* LiYMo2O8 (P-1): r2SCAN theoretical min. direct gap 3.68 eV
* monoclinic RbBiTh2S6 (C2/m): HSE06+D3 atomic volume 31 Å³/atom
* hexagonal RbAgS (P-6m2): r2SCAN+rVV10 atomic volume 26 Å³/atom
* rhombohedral Ni3RhGa4 (R3): r2SCAN theoretical energy gap 0.0 eV
* monoclinic MnO(OH)2 (Cc): r2SCAN+U density ρ 3.80 g/cm^3 [measured: MnO(OH)2 (amorphous): density = 2.58 g/cm³]
* Rb2MnF5 (I4mm): r2SCAN+U density ρ 3.47 g/cm^3, energy relative to competing phases 82 meV per atom
* rhombohedral CaF2·6H2O (R-3): G0W0 with the Bethe-Salpeter equation (from r2SCAN) theoretical E_g^opt (G0W0+BSE) 8.80 eV, energy of the lowest-lying direct excitonic state at the G₀W₀+BSE level 8.83 eV, theoretical excitonic binding energy entering the optical bandgap 1.22 eV
* tetragonal Na2LiVO4 (I-42m): r2SCAN density ρ 2.65 g/cm^3, energy relative to competing phases 58 meV per atom, atomization energy per atom 4.83 eV atom⁻¹